Computed values

Formula	Symmetry	System	Method	Remark	Result
a 3-atom Ir cluster on bare C54-TiSi2(001)	-	lowest form found, including any reaction with the surface	r2SCAN+rVV10	may include a change of the surface itself; it reacts with the surface, and a lower structure may well be missing; the thin slab distorts; the surface is metastable, as it has a lower form	shortest Ir-Ir bond length in the cluster 2.58 Å; nearest-neighbor distance to a surface Si atom 2.21 Å; overall charge state of the cluster from Bader charge analysis -5.60 e; net Hirshfeld spin moment of the cluster 0.0 Bohr magnetons; cluster–substrate binding energy excluding the relaxation of the detached cluster (positive = bound) 19.09 eV
electron-impact fragmentation of SeH(NCO) gas into the positive ion SeH⁺ and the negative ion NCO⁻	-	-	ωB97M-V//ωB97X-D3(BJ)	not checked against measurements	thermochemical threshold at 0 K 8.72 eV
SiMe3(NEt2) adsorbed on Si(100)-(2×1), with one Cl on each dimer atom	-	coverage 0.85 per nm², intact	RPBE-D3//r2SCAN+rVV10	not checked against measurements; the gap nearly closes, so it's sensitive to the cell and method	ΔE_ads (negative means binding) -0.48 eV
clean Cu(111) vs. amorphous HfO2 with 6.7 OH/nm²	-	initial uptake of HfI4 after the inhibitor acetylacetone (enol) (100 Pa; a full layer wherever it stays), precursor at 10 Pa	transition-state theory on r2SCAN+rVV10 (no better than guessing on published processes)	this method missed its lab check on sticking probabilities; first steps on ideal surfaces, not a film's selectivity; one patch of a glass that a learned potential made; this approach missed its lab check on selectivity; uptake on Cu(111) is rough; uptake on HfO2 is rough	log10 of the Cu(111)/HfO2 uptake rate ratio at 150 °C 9.5; log10 of the Cu(111)/HfO2 uptake rate ratio at 250 °C 7.6; log10 of the Cu(111)/HfO2 uptake rate ratio at 350 °C 6.3
As-doped Si3Ge (P-4m2, 1.5×10²¹ cm⁻³, 4.17% of Si sites substituted)	-	ordered alloy, periodic array of neutral dopants, site beside 2 Si and 2 Ge, at the undoped r2SCAN lattice, site symmetry mm2, no spin-orbit coupling	LAK on r2SCAN geometries	the same calculation in HSE06 missed its lab check; another form is close in energy, and other methods may prefer it	calculated doping-induced band gap change between the host-like band edges 0.024 eV
ruthenium aluminide	Pm-3m, #221	freestanding 1.48-nm-thick (110)-oriented thin film, 7 atomic layers, 300 K, current along [001]	RPBE on rescaled r2SCAN geometries	not checked against measurements; functionals differ widely on its moments	width-normalized ballistic conductance 20.7 G₀/nm; ballistic conductance normalised to cross-sectional area 1.07 ×10¹⁵ S/m²; ballistic conductance per unit area normalised by its bulk value 0.866; conductivity normalised by its bulk value at the same constant τ 0.685
adsorbed ClF3 on the clean p(2×2)-reconstructed Si0.5Ge0.5(100) surface with buckled dimers	-	coverage 0.82 per nm², reacted: split into Cl (on Ge) and 3 × F (on Si), 3 Cl-F bonds opened	rev-vdW-DF2//r2SCAN+rVV10	the same calculation in r2SCAN+rVV10 missed its lab check; one random arrangement of the alloy	reactive adsorption energy relative to the gas-phase molecule (negative = exothermic) -12.73 eV
boron nitride	P63/mmc, #194	layered hexagonal structure, in tension along [0001], other stresses relaxed	r2SCAN+rVV10	-	true tensile stress at 15% strain 2.20 GPa; true tensile stress at 17.5% strain 2.19 GPa; true tensile stress at 20% strain 2.13 GPa
SiC	P63mc	threading edge (a-type) dislocation, 4H polytype, Burgers vector 1/3⟨11-20⟩, line along [0001], glide plane (1-100), lowest core structure found, dipole array with cores 11 Å apart	dielectric-dependent r2SCAN hybrid on r2SCAN geometries	the same calculation in HSE06 missed its lab check	E_HOMO − E_VBM(bulk) over both dislocation cores, with bulk Eg = 3.51 eV 0.43 eV; lowest unoccupied level relative to the bulk VBM (over both cores, bulk band gap 3.51 eV) 2.60 eV
amorphous In2O3	-	In atom (bonded to 5 O at 2.08 to 2.21 Å) (the 2nd highest in coupling of 3 such), defect-free, quenched sample 1	r2SCAN	such values missed their lab check, which had only other elements; a learned potential made the glass	¹¹⁵In C_Q 149 MHz; asymmetry parameter of the nuclear quadrupole interaction 0.46
a free-standing (010) film of 2 cation layers cut from antipolar orthorhombic (Pbca) HfO2	-	indexed on a 10.0 × 5.2 × 5.0 Å cell, bare	r2SCAN+rVV10	not checked against measurements; the film left that phase as it relaxed, and what it became depends on the search	excess stress per surface in the direction of the 5.04 Å cell edge (positive values tensile) -1.54 N/m; surface excess stress per side of the slab, at right angles to the 5.04 Å cell axis (negative if compressive) -3.59 N/m; magnitude of the shear component of the excess stress per face along the 5.04 Å axis 0.00 N/m
interstitial H in amorphous InGaZnO4 of low density (5.53 g/cm³)	-	168-atom sample no. 4	r2SCAN + transition-state theory	a learned potential made the glass; the activation energy is too high, to judge by measurements; corrected for the glass's own relaxation	log₁₀ Dq (cm² s⁻¹), q = +1, at 100 °C -19.5; log₁₀ Dq (cm² s⁻¹), q = +1, at 200 °C -15.7; log₁₀ Dq (cm² s⁻¹), q = +1, at 300 °C -13.3; log₁₀ Dq (cm² s⁻¹), q = +1, at 400 °C -11.5
gaseous ZnEt(NiPr2)	-	name: (diisopropylamido)(ethyl)zinc	ωB97M-V//ωB97X-D3(BJ)	not checked against measurements; the ion is at best metastable	adiabatic electron affinity (AEA) -0.44 eV; VDE (anion) 0.34 eV
beryllium oxide	P63mc, #186	IDB* inversion domain boundary on (10-10), under 2% tensile biaxial strain in the plane	r2SCAN	not checked against measurements	planar fault energy 140 mJ/m²
BaZrO3 in its perovskite form	-	(001) film at 0% biaxial strain, space group C2/m, pseudocubic axes a ≤ b	PBEsol	not checked against measurements; its symmetry isn't settled	cell length a 4.178 Å; lattice constant b 4.178 Å; lattice constant c 4.186 Å; unit-cell volume per formula unit (V/Z) 73.06 Å³; average cation–anion–cation bond angle between linked octahedra 172.2 °; maximum deviation of the cell angles from 90° 0.1 °
amorphous multicomponent oxide with In, Ga and Zn cations in a mole ratio of 2:1:1	-	O atom (bonded to 2 In and 1 Ga; to 3 In and 1 Ga without the defect; 2.47 Å from the defect) at an O vacancy (charge +2; the missing O was bonded to 2 In and 1 Zn; nearest metals In at 2.5 Å, In at 2.5 Å, Zn at 2.6 Å, Ga at 2.7 Å and Ga at 3.4 Å)	r2SCAN	not checked against measurements; a learned potential made the glass; without the cell's charged background, about 0.2 eV higher per unit of positive charge; with the core hole its sign may differ	initial-state O 1s core-level binding energy shift relative to the O average in the defect-free film -0.14 eV; O 1s binding energy shift in the initial-state approximation, relative to the same atom without the defect -0.19 eV
an intermediate of the gas-phase ligand exchange Ga(CH3)3 + BH3 → GaH(CH3)2 + BH2CH3	-	singlet, with both the old and the new bonds	ωB97X-D3(BJ)	-	length of the Ga–C bond that is cleaved in the reaction 2.28 Å; Mayer bond order (MBO) of the Ga–C bond cleaved during the reaction 0.32; length of the B–H bond that is cleaved in the reaction 1.31 Å; Mayer bond order (MBO) of the B–H bond cleaved during the reaction 0.47; r_Ga–H (bond formed during the reaction) 1.73 Å; bond order (Mayer) of the Ga–H bond formed on going from reactants to products 0.46
amorphous multicomponent oxide with In, Ga and Zn cations in a mole ratio of 10:1:1	-	O atom (bonded to 2 In and 1 Ga; 2.65 Å from the defect) at interstitial H (charge +1; as a hydroxyl; nearest metals In at 2.5 Å, In at 2.6 Å, Zn at 2.8 Å, In at 3.1 Å and Ga at 3.3 Å)	HSE06 on r2SCAN geometries	such values missed their lab check; a learned potential made the glass; the sign means little, as η is near 1	¹⁷O QCC (C_Q) 4.99 MHz
loss of a C atom from CH3C* to the Cu(111) surface, leaving CH3* + C*	-	-	harmonic transition-state theory on RPBE//rev-vdW-DF2	-	log10 of the forward rate coefficient in s⁻¹ at 200 °C -13.5; log10 of the forward rate coefficient in s⁻¹ at 300 °C -8.9; log10 of the forward rate coefficient in s⁻¹ at 400 °C -5.6; common logarithm of the rate constant of the back reaction in s⁻¹ per site, at 300 °C and unit coverages 9.3
W(110) (clean surface)	-	reaction [C2H3O2]* + MoOF4 → F* + [C2H3O2]MoOF3* at a full inhibitor layer of acetic acid (bound by AcOH → C2H3O2* + ½ H2; 7.4 per nm²), 1.48 nm² cell	r2SCAN+rVV10	not checked against measurements	ΔE_rxn (separated reactants → adsorbed products) -0.09 eV
amorphous multicomponent oxide with In, Ga and Zn cations in a mole ratio of 5:1:3	-	O atom (of those within 4 Å) whose 1s level changes most at an O vacancy holding two H (charge 0)	r2SCAN	such values missed their lab check; a learned potential made the glass; some sites include a lasting rearrangement of the glass	mean absolute nuclear quadrupole coupling constant C_Q of oxygen-17 across 4 sites 2.93 MHz; min abs(C_Q) of ¹⁷O over 4 sites 1.80 MHz; upper end of the range of ¹⁷O C_Q magnitudes across 4 sites 4.71 MHz; SD (1σ) of abs(C_Q) for ¹⁷O over 4 sites 1.36 MHz
gas-phase dissociative ionization e⁻ + ZnMe(OPh) → Zn(OPh)⁺ + CH3 + 2 e⁻	-	-	ωB97M-V//ωB97X-D3(BJ)	not checked against measurements; a ground state's spin is unsure	thermochemical threshold at 0 K 10.79 eV
the reaction AlI* → Al* + I* on Mo(111)	-	-	harmonic transition-state theory on optB88-vdW//rev-vdW-DF2	the same calculation in rev-vdW-DF2 missed its lab check on barriers; the saddle is mainly another motion than the bond's breaking	log10 of the forward rate coefficient in s⁻¹ at 200 °C 11.6; log10 of the forward rate coefficient in s⁻¹ at 300 °C 11.7; log10 of the forward rate coefficient in s⁻¹ at 400 °C 11.8; common logarithm of the rate constant of the back reaction in s⁻¹ per site, at 300 °C and unit coverages 5.8; reactive sticking coefficient at 300 °C (log10) 0.0
gas-phase reaction MoOF → MoO + F	-	-	CCSD(T)//PBE0-D3(BJ)	-	reaction enthalpy at 298 K 587.1 kJ/mol